Calculated properties

A surface O atom (bonded to Si, and to Hf of the adsorbate; 0.3 Å below the adsorbate-free surface's top heavy atom) beside the adsorbed product of the step O-HfCl2(OH)* + H2O → O-HfCl(OH)2* + HCl (earlier: HfCl4 binds at O-H and loses Cl as HCl, then H2O replaces the grafted group's Cl with OH, releasing HCl) on α-cristobalite SiO2(101) slab with single (Q3) silanols at a coverage of 4.9 nm⁻² (surface concentration Γ = 0.61 nm⁻²) was studied in r2SCAN on r2SCAN+rVV10 geometries (remark: the product may have lower forms), where its initial-state Bader charge of O (no core hole) equals -1.44 e and its net Bader charge of the core-ionized oxygen atom, core-hole charge included equals -0.82 e.